First-principles data

We ran B2GP-PLYP-D3(BJ)//ωB97X-D3(BJ) on the CF2Cl + I⁺ + 2e⁻ channel in the electron ionization of gas-phase CF2ClI (remark: this method's mean absolute error is over its lab check's limit) and found that its thermochemical reaction threshold ΔE(0 K) is 12.26 eV.
When Cu at an interstitial site in InP (charge state +1, free-carrier scattering neglected) is calculated with r2SCAN + T-matrix and Boltzmann transport (remark: this method missed its lab check on dopants that give free carriers; the defect's scattering is probably a little low; rough, as an atom is too loosely held to be harmonic), the defect concentration at which κ_latt(300 K) is 10% below its defect-free value is 1.9e+18 per cm³ and the defect concentration at which κ_latt(300 K) is 50% below its defect-free value is 4.7e+19 per cm³.
We ran ωB97X-D3(BJ) on gaseous OsI3⁻ (quintet, anion of: osmium triiodide) and found that its distance between the central Os atom and a coordinating I atom is 2.605 Å and its angle subtended at Os by two I atoms is 120 deg.
We ran ωB97M-V//ωB97X-D3(BJ) on the gas-phase ion-pair formation e⁻ + CH2OMe → HCHO⁺ + CH3⁻ + e⁻ (parent molecule: methoxymethyl radical) (remark: not checked against measurements) and found that its thermochemical reaction threshold ΔE(0 K) is 11.08 eV.
When a freestanding anatase (I41/amd) TiO2 (001) slab with 6 cation layers (without adsorbed species) is calculated with r2SCAN+rVV10 (remark: not checked against measurements; the k-mesh can miss a band edge), the E_vac − E_VBM averaged over both surfaces is 6.80 eV, the electron affinity χ (two-surface average) is 4.60 eV and the calculated energy band gap (counting any surface states) is 2.20 eV.
We ran harmonic transition-state theory on rev-vdW-DF2 on CH3NH* dissociation to CH3N* + H* on the (110) face of the γ phase of TiAl, Al-terminated (remark: this method missed its lab check on barriers) and found that its base-10 logarithm of the forward reaction rate constant in s⁻¹ at 200 °C is 6.2, its base-10 logarithm of the forward reaction rate constant in s⁻¹ at 300 °C is 7.4, its base-10 logarithm of the forward reaction rate constant in s⁻¹ at 400 °C is 8.3 and its log10 of the reverse reaction rate per site in s⁻¹ at unit coverages and 300 °C is 0.4.
We ran transition-state theory on optB88-vdW//r2SCAN+rVV10 on the reaction HfCp(NMe2)3 → Hf(C5H5)(NMe2)2* + NMe2* (HfCp(NMe2)3 = (cyclopentadienyl)tris(dimethylamido)hafnium) on pristine C54-TiSi2(001) (at a gas pressure of 10 Pa, in a 1.57 nm² simulation cell) (remark: r2SCAN+rVV10 missed its lab check on sticking probabilities; a higher saddle may lie on the way; other bonds change too; the adsorbed molecule has a nearly broken bond; the slab has a lower form) and found that its Arrhenius parameter E_a for the rate constant from the adsorbed state at 250 °C is 0.10 eV, its log k (base 10, k in s⁻¹) for the surface reaction from the adsorbed state at 250 °C is 11.1 and its log10(forward TOF / s⁻¹) at 250 °C, without the back reaction is 4.1.
When the reaction HfCl4 → HfCl3* + Cl* at a full inhibitor layer of pyridine (bound by pyridine → C5H4N* + ½ H2; 4.7 per nm²), less one molecule per cell, on bare W(110) (1.48 nm² cell) is calculated with r2SCAN+rVV10 (remark: the inhibitors move aside, over an unknown barrier), the Bader charge on the reacting W atom in the transition state is 0.24 e, the Bader charge on the reacting Hf atom in the transition state is 1.99 e and the Bader charge on the reacting Cl atom in the transition state is -0.65 e.